DFT results

According to rev-vdW-DF2, V4S5Se2Te [P3m1, #156] has a density of electronic states g(E) within roughly 0.4 eV on either side of the Fermi level of 0.605 states/eV per atom, a spin polarization around the Fermi energy of -15.98 % and a max. atomic spin moment ms of 0.771 μB.
At the r²SCAN level, AgCuHgGeTe4 [C2, #5] (C2 ordering) shows a density of electronic states g(E) within roughly 0.4 eV on either side of the Fermi level of 0.349 states/eV per atom.
According to r²SCAN, HfMn2Ni9 [P4/mmm] (+1.5% uniaxial strain along [100], other dimensions held) has a density of electronic states g(E) within roughly 0.4 eV on either side of the Fermi level of 0.599 states/eV per atom, a spin polarization around the Fermi energy of -28.27 %, a max. atomic spin moment ms of 3.729 μB, a strain energy Es of 2.120 meV/atom and a uniaxial tensile stress (negative in compression) of 3.745 GPa.
According to LDA, Pb4GeSi7 [P3m1, #156] has a density of electronic states g(E) within roughly 0.4 eV on either side of the Fermi level of 0.368 states/eV per atom.
According to MS0, Sc8Fe3RuPd4 [I4/mmm, #139] (+1% axial strain in the [001] direction) has a density of electronic states g(E) within roughly 0.4 eV on either side of the Fermi level of 0.319 states/eV per atom.
According to LDA, Al3P2As [C2/m, #12] (C2/m ordering) has a density of electronic states g(E) within roughly 0.4 eV on either side of the Fermi level of 0.338 states/eV per atom.
According to r²SCAN, Hf3RhCo4Ir4 [P2/m, #10] (same cell size and shape as Ti3RhCo4Ir4) (remark: doubtful: the cells may be in different spin or electronic states, so their differences needn't come from the stated change) has a density of electronic states g(E) within roughly 0.4 eV on either side of the Fermi level of 0.898 states/eV per atom.
At the rVV10 level, Ga2AlTe4 [Fmm2, #42] shows a density of electronic states g(E) within roughly 0.4 eV on either side of the Fermi level of 0.230 states/eV per atom.
According to r²SCAN+rVV10, Ge5Si8C [R3m] (-1% biaxial strain in the (0001) plane) has a density of electronic states g(E) within roughly 0.4 eV on either side of the Fermi level of 0.060 states/eV per atom.
According to optB88-vdW, Y2Zr2BiSb [Cmcm] has a density of electronic states g(E) within roughly 0.4 eV on either side of the Fermi level of 0.949 states/eV per atom.
According to r²SCAN, Sc5HfN5 [C2/m, #12] (at 3 GPa) has a density of electronic states g(E) within roughly 0.4 eV on either side of the Fermi level of 0.274 states/eV per atom.
At the r²SCAN+D3(BJ) level, V2Pt2S6TeSe [P1, #1] (opposite spins on successive (001) layers) shows a density of electronic states g(E) within roughly 0.4 eV on either side of the Fermi level of 0.277 states/eV per atom, a max. atomic spin moment ms of 0.956 μB and a relative energy vs. FM start of 70.32 meV per V atom.
At the PBEsol level, Ru4IrCu3Al8 [Amm2, #38] shows a density of electronic states g(E) within roughly 0.4 eV on either side of the Fermi level of 0.371 states/eV per atom.
At the HSE06 level, Fe4Ge [I4/m, #87] (uud spin arrangement) shows a density of electronic states g(E) within roughly 0.4 eV on either side of the Fermi level of 0.351 states/eV per atom, a spin polarization around the Fermi energy of -10.90 % and a max. atomic spin moment ms of 2.871 μB.
At the AM05 level, V3S [I-42m, #121] shows a density of electronic states g(E) within roughly 0.4 eV on either side of the Fermi level of 0.842 states/eV per atom.
At the PBEsol level, VAu6Li [P4/mmm, #123] shows a density of electronic states g(E) within roughly 0.4 eV on either side of the Fermi level of 0.743 states/eV per atom and a max. atomic spin moment ms of 2.307 μB.
At the SG4 level, Nb12As3P [Fm-3] (remark: doubtful: the average over energy may be far from the value at the Fermi level itself, and can even change the other way) shows a density of electronic states g(E) within roughly 0.4 eV on either side of the Fermi level of 0.644 states/eV per atom.
At the HSE06 level, Ti5Ir6Al [Immm] shows a density of electronic states g(E) within roughly 0.4 eV on either side of the Fermi level of 0.374 states/eV per atom.
According to HSEsol, Ba3Sr3Ir3Al2Ga [Cm] has a density of electronic states g(E) within roughly 0.4 eV on either side of the Fermi level of 0.657 states/eV per atom.
According to rVV10, Nb2SnVS8 [Pmm2, #25] has a density of electronic states g(E) within roughly 0.4 eV on either side of the Fermi level of 0.468 states/eV per atom and a max. atomic spin moment ms of 1.054 μB.
According to r²SCAN, Sn8GeC7 [P-4, #81] has a density of electronic states g(E) within roughly 0.4 eV on either side of the Fermi level of 0.335 states/eV per atom.
According to PBEsol, In2GaSb3 [C2/m, #12] (C2/m ordering) has a density of electronic states g(E) within roughly 0.4 eV on either side of the Fermi level of 0.557 states/eV per atom and an E − E(Immm ordering) of -5.522 meV/atom.
At the HSE06 level, Ti6TeS [Pm, #6] shows a density of electronic states g(E) within roughly 0.4 eV on either side of the Fermi level of 0.520 states/eV per atom.
According to HSE06, Zr4Cu3Ni5Sn4 [P-43m, #215] has a density of electronic states g(E) within roughly 0.4 eV on either side of the Fermi level of 0.246 states/eV per atom.